1. AgScW2O8 (C2/m): r2SCAN with independent particles and HSE06's gap Abbe's number 26.6, polarization anisotropy of the absorption onset 0.10 eV, high-frequency dielectric constant ε∞ in the independent-particle approximation 4.89, theoretical maximum solar cell efficiency for a film 500 nm thick 0.0 %, α at λ = 589 nm 0.00 per μm
2. NaCd2 (P6/mmm): r2SCAN+rVV10 E_form -0.1 eV per atom; vs expt.: NaCd2 (γ): formation enthalpy -35 kJ/mol
3. NiFe2Ti3(PO4)6 (R3): r2SCAN+U volumetric mass density 3.36 g cm⁻³, decomposition energy ΔEd (compound minus competing phases) 18 meV per atom
4. LaGeSe3 (P21/c): r2SCAN's bands fitted to HSE06's (with spin-orbit coupling) HSE06 band gap of the underlying bands, including spin–orbit coupling 2.25 eV